BaAg2GeS4 in I-42m was studied in r²SCAN+rVV10, where its magnetic moment per atom equals 0.00 μB per atom.

TlBiS2 in P63/mmc was studied in r2SCAN meta-GGA, where its magnetic moment per atom equals 0.00 μB per atom.

Within GGA-PBEsol, K4RbBH4 in I-4m2, #119 is found to have a magnetic moment per atom of 0.00 μB per atom.

Al5AsO9 in Cmc21, #36 was studied in r2SCAN meta-GGA, where its magnetic moment per atom equals 0.00 μB per atom.

LuCl3 (lutetium(III) chloride) in P63/mmc, #194 was studied in rev-vdW-DF2, where its magnetic moment per atom equals 0.00 μB per atom.

NiSc2 in I4/mcm, #140 was studied in r2SCAN meta-GGA, where its magnetic moment per atom equals 0.34 μB per atom.

HgBr2 (mercury(II) bromide) in P-3m1, #164 was studied in r²SCAN+D4, where its magnetic moment per atom equals 0.00 μB per atom.

Within r²SCAN+rVV10, CsPO2S in P21/c is found to have a magnetic moment per atom of 0.00 μB per atom.